Calculations on Al on Y's site next to Hf on Y's site in cubic Y2O3 [Ia-3] (charge 0, spin 1/2, on the Y site with 6 O at a mean 2.28 Å and the Y site with 6 O at a mean 2.28 Å, about C1 symmetry, nucleus: Y with 6 O at 2.30 to 2.36 Å, 3.77 Å from the atom with the most spin) with hybrid DFT (HSE06) (remark: hardly checked against measurements for such a metal; the orbital term is left out, and may be large; the isotropic part lacks core polarization) yield a ⁸⁹Y hyperfine A-tensor eigenvalue of smallest magnitude of -30.3 MHz, an yttrium-89 principal hyperfine coupling of intermediate magnitude of -31.3 MHz and an yttrium-89 principal hyperfine coupling of greatest magnitude of -40.8 MHz.
Calculations on substitutional yttrium on the zirconium site in ordered Hf0.5Zr0.5O2 [Pc] (polar orthorhombic phase, Hf and Zr in alternate (001) planes, charge +1, spin 1, about C1 symmetry, nucleus: Y with 8 O at 2.14 to 3.04 Å, part of the defect, 2.38 Å from the atom with the most spin) with hybrid DFT (HSE06) (remark: a lower, rearranged state exists; the isotropic part lacks core polarization) yield a ⁸⁹Y hyperfine A-tensor eigenvalue of smallest magnitude of 1.65 MHz, an yttrium-89 principal hyperfine coupling of intermediate magnitude of 2.55 MHz and an yttrium-89 principal hyperfine coupling of greatest magnitude of 2.75 MHz.